Simulation summary

r2SCAN meta-GGA gives H at an interstitial site paired with an O-on-As substitution in B3 AlAs (charge 0, Cs symmetry, atom: the defect's H, with 2 Al as neighbours) (remark: further local modes may be missing) an Al-H-Al angle of 174 °.